{"formula": "gaseous AlBr3(thf)", "case": "name: tribromo(tetrahydrofuran)aluminium", "xc": "ωB97M-V without VV10//ωB97X-D3(BJ)", "electric dipole moment [D]": 7.39}
{"formula": "gaseous ZnEt(SH)", "case": "name: ethyl(sulfanyl)zinc", "xc": "ωB97M-V without VV10//ωB97X-D3(BJ)", "electric dipole moment [D]": 1.92}
{"formula": "gaseous GeOI2", "case": "name: diiodooxogermanium", "xc": "ωB97M-V without VV10//ωB97X-D3(BJ)", "electric dipole moment [D]": 3.75}
{"formula": "gaseous Al(OEt)3", "case": "name: triethoxoaluminium", "xc": "ωB97M-V without VV10//ωB97X-D3(BJ)", "electric dipole moment [D]": 0.37}
{"formula": "isolated neutral Mn–In diatomic system", "case": "lowest electronic state found, positive if the In end is positive", "xc": "scalar-relativistic r²SCAN", "dipole at 0.3 Å internuclear separation [D]": 1.63, "dipole at 0.35 Å internuclear separation [D]": 2.17, "dipole at 0.4 Å internuclear separation [D]": 1.91, "dipole at 0.45 Å internuclear separation [D]": 1.00, "dipole at 0.5 Å internuclear separation [D]": -2.20, "dipole at 0.6 Å internuclear separation [D]": -1.52}
{"formula": "isolated neutral He–Ru diatomic system", "case": "lowest electronic state found, positive if the Ru end is positive", "xc": "scalar-relativistic r²SCAN", "dipole at 0.3 Å internuclear separation [D]": 0.76, "dipole at 0.35 Å internuclear separation [D]": 0.88, "dipole at 0.4 Å internuclear separation [D]": 0.98, "dipole at 0.45 Å internuclear separation [D]": 1.06, "dipole at 0.5 Å internuclear separation [D]": 1.13, "dipole at 0.6 Å internuclear separation [D]": 1.23}
{"formula": "isolated neutral In–Bi diatomic system", "case": "lowest electronic state found, positive if the Bi end is positive", "xc": "scalar-relativistic r²SCAN", "dipole at 0.4 Å internuclear separation [D]": -1.39, "dipole at 0.45 Å internuclear separation [D]": 3.65, "dipole at 0.5 Å internuclear separation [D]": 3.23, "dipole at 0.6 Å internuclear separation [D]": 1.40, "dipole at 0.7 Å internuclear separation [D]": 0.56, "dipole at 0.8 Å internuclear separation [D]": 1.44}
{"formula": "isolated neutral Mg–Hg diatomic system", "case": "lowest electronic state found, positive if the Hg end is positive", "xc": "scalar-relativistic r²SCAN", "dipole at 1.2 Å internuclear separation [D]": -0.84, "dipole at 1.3 Å internuclear separation [D]": -0.63, "dipole at 1.4 Å internuclear separation [D]": -0.51, "dipole at 1.5 Å internuclear separation [D]": -0.46, "dipole at 1.6 Å internuclear separation [D]": 1.04, "dipole at 1.8 Å internuclear separation [D]": 0.96}
{"formula": "gaseous Al(CF3)", "case": "name: (trifluoromethyl)aluminium", "xc": "ωB97M-V without VV10//ωB97X-D3(BJ)", "electric dipole moment [D]": 2.85}
{"formula": "an isolated pair of neutral He and Ar atoms", "case": "lowest electronic state found, positive if the Ar end is positive", "xc": "scalar-relativistic r²SCAN", "dipole at 0.25 Å internuclear separation [D]": 0.97, "dipole at 0.3 Å internuclear separation [D]": 0.45, "dipole at 0.35 Å internuclear separation [D]": 0.66, "dipole at 0.4 Å internuclear separation [D]": 0.95, "dipole at 0.45 Å internuclear separation [D]": 1.21, "dipole at 0.5 Å internuclear separation [D]": 1.39}
{"formula": "isolated neutral P–Lu diatomic system", "case": "lowest electronic state found, positive if the Lu end is positive", "xc": "scalar-relativistic r²SCAN", "dipole at 0.6 Å internuclear separation [D]": 2.78, "dipole at 0.7 Å internuclear separation [D]": 3.34, "dipole at 0.8 Å internuclear separation [D]": 3.50, "dipole at 0.9 Å internuclear separation [D]": 3.39, "dipole at 1 Å internuclear separation [D]": 1.63, "dipole at 1.1 Å internuclear separation [D]": 1.85}
{"formula": "gaseous [Ga(SH)3]2", "xc": "PBE0-D3(BJ)", "molecular dipole moment [D]": 1.86, "HOMO level [eV]": -7.45, "calculated frontier orbital energy gap [eV]": 6.14, "zero-point vibrational energy [kJ/mol]": 153.4, "standard entropy S° at 298 K [J/(mol K)]": 555, "harmonic frequency of the strongest IR band [cm^-1]": 427}
{"formula": "isolated neutral S–Lu diatomic system", "case": "lowest electronic state found, positive if the Lu end is positive", "xc": "scalar-relativistic r²SCAN", "dipole at 0.25 Å internuclear separation [D]": 0.19, "dipole at 0.3 Å internuclear separation [D]": 2.77, "dipole at 0.35 Å internuclear separation [D]": 0.71, "dipole at 0.4 Å internuclear separation [D]": 1.15, "dipole at 0.45 Å internuclear separation [D]": -1.12, "dipole at 0.5 Å internuclear separation [D]": 2.04}
{"formula": "gaseous SiMe(CF3)", "case": "name: methyl(trifluoromethyl)silicon", "xc": "ωB97M-V without VV10//ωB97X-D3(BJ)", "electric dipole moment [D]": 2.60}
{"formula": "gaseous HfF4(NHMe2)", "xc": "PBE0-D3(BJ)", "molecular dipole moment [D]": 5.67, "HOMO level [eV]": -8.99, "calculated frontier orbital energy gap [eV]": 8.39, "zero-point vibrational energy [kJ/mol]": 272.8, "standard entropy S° at 298 K [J/(mol K)]": 445, "harmonic frequency of the strongest IR band [cm^-1]": 618}
{"formula": "gaseous Pd(allyl)2", "xc": "PBE0-D3(BJ)", "molecular dipole moment [D]": 0.00, "HOMO level [eV]": -5.94, "calculated frontier orbital energy gap [eV]": 5.53, "zero-point vibrational energy [kJ/mol]": 370.5, "standard entropy S° at 298 K [J/(mol K)]": 366, "harmonic frequency of the strongest IR band [cm^-1]": 468}